Computed values

crystal  case  method  net spin moment of the cell [μB]  largest spin moment on one atom [μB]
calcium titanate-type magnesium aluminium oxide  P_Mg defect, 10% P doping  r²SCAN-L  1  0.426